Crystal  Space group  Case  Functional  Remark  Result
Ge2Au2Te5  P-3m1  P-3m1 order with 14% unlike pairs  r2SCAN  doubtful: it includes the strain energy of another functional's geometry  energy relative to the P-3m1 order with 29% unlike pairs -30.64 meV/atom
ordered In0.5Ga0.25Al0.25P  #1  P1 ordering, 58% unlike pairs  PBEsol  -  energy relative to the Cm order with 46% unlike pairs -10.65 meV/atom
ZnSnO2  P4mm  -  LDA  -  mean electron mass 0.47 electron masses
B2NP  #187  -  LDA  -  lowest optical phonon at the zone centre (negative if imaginary) -223.2 cm⁻¹